DFT results

Q: What does r²SCAN give for PbCe2ThGe4O16 (C222)?
A: The shear modulus is 56 GPa and the Young's modulus is 150 GPa.

Q: What does r2SCAN+rVV10 give for BaPb2TeSe2 (P-3m1)?
A: The density is 7.01 g/cm³, the energy above competing phases is 19 meV/atom and the cohesive energy is 3.89 eV/atom.

Q: What does r²SCAN give for CsPd2Sb2 (C2/m)?
A: The bulk modulus is 28 GPa.

Task: estimate the r²SCAN result for the CoAl3(110) surface (Pnma) (without spin polarization).
Answer: work function 4.27 eV

Q: What does r²SCAN give for ScReIr6 (Fm-3m)?
A: The density is 19.77 g/cm³, the energy above competing phases is -37 meV/atom, the cohesive energy is 7.27 eV/atom and the states at Fermi level is 0.64 per eV per atom.

Task: estimate the r²SCAN result for CeCo3B2 (P6/mmm).
Answer: energy of formation -0.39 eV per atom

Q: What does r²SCAN give for the TaNb11Si11B(110) surface (P1)?
A: The surface energy is 1.63 J/m².

Q: What does r²SCAN give for the TiSn2(10-10) surface (P6222)?
A: The surface energy is 1.02 J/m².